Computed values

intermediate in the aqueous cleavage of the Si-Cl bond of SiCl3-Cl by HF, 3 further explicit waters, etchant at 1 mol/L, associative path; at this point: adduct by B3LYP-D4/C-PCM → d(Si–Cl) for the bond to the leaving group 2.112 Å, interatomic distance between Si and F in the new bond 1.712 Å, angle between the newly formed bond and the leaving-group bond 89 degrees